Computed values

When C on O's site next to Mg on Hf's site in monoclinic HfO2 (P21/c) (charge 0, spin 1, on the O site with 3 Hf at a mean 2.08 Å, about C1 symmetry, nucleus: O with 3 Hf at 2.02 to 2.11 Å, 2.73 Å from the atom with the most spin) is calculated with r2SCAN on HSE06 geometries (remark: the ground state is unsure; the sign means little, as η is near 1), the CQ(¹⁷O) is -0.68 MHz.
When the Zn_{Al}–C_{O} center in α-Al2O3 (#167) (charge +2, spin 1/2, about C1 symmetry, nucleus: O with 1 C at 1.42 Å and 3 Al at 1.90 to 2.16 Å, 1.42 Å from the atom with the most spin) is calculated with r2SCAN on HSE06 geometries, the CQ(¹⁷O) is -7.81 MHz and the net spin within the atom's Voronoi cell is 0.073 electrons.